| formula | space group | functional | mean density of states in a window of roughly ±0.2 eV centred on EF [states/eV per atom] | spin polarisation of the electronic states near the Fermi level [%] | largest single-site spin moment (m_max) [μ_B] |
|---|---|---|---|---|---|
| CoBaF6 | R-3m | WC | 0.827 | -99.93 | 0.763 |